compound & space group & system & functional & remark & result \\
\hline
wurtzite GaN & No. 186 & interstitial Co atom ($\mathrm{Co_{i}}$), total magnetic moment 3 μB for q = +2 and 2 μB for q = +1 & HISS + one-dimensional multiphonon theory with HSE06 coupling & other routes probably dominate; depends on where the coupling is taken; such values missed their lab check badly, and real capture can be far faster & direct multiphonon-emission cross section for valence-band hole capture at 300 K, q = +1 8.8e-23 cm² \\
baddeleyite-type HfO$_{2}$ & - & substitutional Na on the Hf site (NaHf), total spin moment of 1 μB in the 0 charge state and 0 μB in the -1 charge state, with a metastable structure in the -1 charge state & DD-r2SCAN + one-dimensional multiphonon theory with HSE06 coupling & one vibration describes it poorly; the host also self-traps holes; from an extrapolated curve; near or past the s-wave limit, so it only shows fast capture; such values missed their lab check badly, and real capture can be far faster & direct multiphonon-emission cross section for valence-band hole capture at 300 K, q = -1 7.3e-13 cm² \\
alpha-quartz SiO$_{2}$ & No. 154 & substitutional Cr on the Si site (CrSi), total magnetic moment 2 μB for q = 0 and 3 μB for q = -1 & r2SCAN + one-dimensional multiphonon theory with HSE06 coupling & from an extrapolated curve; other routes probably dominate; depends on where the coupling is taken; such values missed their lab check badly, and real capture can be far faster & electron capture cross-section σ$_{n}$ at 300 K via direct multiphonon emission, defect charge q = 0 before capture 9.6e-21 cm² \\
InGaZnO$_{4}$ & No. 10 & native Ga interstitial ($\mathrm{Ga_{i}}$), ordered cations, spin moment of 0 μB in the +3 charge state and 1 μB in the +2 charge state, with the +3 state in a metastable geometry & HSE06 + one-dimensional multiphonon theory & the same atoms are lower as another defect; one charge is never the lowest (negative U); from an extrapolated curve; near or past the s-wave limit, so it only shows fast capture; such values missed their lab check badly, and real capture can be far faster & electron capture cross-section σ$_{n}$ at 300 K via direct multiphonon emission, defect charge q = +3 before capture 4.8e-12 cm²; electron capture cross-section σ$_{n}$ at 150 K via direct multiphonon emission, defect charge q = +3 before capture 7.4e-12 cm²; electron capture cross-section σ$_{n}$ at 450 K via direct multiphonon emission, defect charge q = +3 before capture 3.7e-12 cm²; electron trapping coefficient at 300 K via direct multiphonon emission, trap charge state +3 prior to capture 0.00011 cm³/s; apparent activation energy for thermally activated electron capture, from σ$_{n}$(T) near 300 K, capture at charge +3 -0.02 eV \\
β-Si$_{3}$N$_{4}$ & - & native N interstitial ($\mathrm{N_{i}}$), total magnetic moment 1 μB for q = +2 and 0 μB for q = +1 & HISS + one-dimensional multiphonon theory with HSE06 coupling & such values missed their lab check badly, and real capture can be far faster & direct multiphonon-emission cross section for valence-band hole capture at 300 K, q = +1 7.3e-23 cm² \\
diamond cubic Si & No. 227 & complex of the vacancy and a Se substitutional (VSi–SeSi), total magnetic moment 1 μB for q = +1 and 2 μB for q = 0 & HISS + one-dimensional multiphonon theory with HSE06 coupling & the spin is unsure; the carrier changes its orbital on the way; from an extrapolated curve; such values missed their lab check badly, and real capture can be far faster & direct multiphonon-emission cross section for valence-band hole capture at 300 K, q = 0 4.8e-18 cm² \\
4H-SiC & - & complex of an interstitial H atom and an interstitial H atom ($\mathrm{H_{i}}$–$\mathrm{H_{i}}$), total magnetic moment 1 μB for q = -1 and 0 μB for q = -2 & DD-r2SCAN + one-dimensional multiphonon theory with HSE06 coupling & one charge is never the lowest (negative U); the pair isn't bound at some charges; the carrier changes its orbital on the way; such values missed their lab check badly, and real capture can be far faster & electron capture cross-section σ$_{n}$ at 300 K via direct multiphonon emission, defect charge q = -1 before capture 3e-19 cm² \\
baddeleyite (ZrO$_{2}$) & - & substitutional In on the Zr site (InZr), total magnetic moment 1 μB for q = 0 and 0 μB for q = -1 & HISS + one-dimensional multiphonon theory with HSE06 coupling & the same atoms are lower as another defect; the host also self-traps holes; from an extrapolated curve; near or past the s-wave limit, so it only shows fast capture; such values missed their lab check badly, and real capture can be far faster & direct multiphonon-emission cross section for valence-band hole capture at 300 K, q = -1 7.4e-13 cm² \\